{"formula": "reactant complex of the gas-phase ligand exchange Ni(CH2CHCH2)Cp + Al(CH3)3 → Ni(CH2CHCH2)(CH3) + Al(CH3)2Cp", "case": "S = 0", "xc": "PBE0-D3(BJ)//ωB97X-D3(BJ)", "remark": "not checked against measurements", "enthalpy at 298 K with respect to the infinitely separated reactants [kJ mol⁻¹]": -26.6}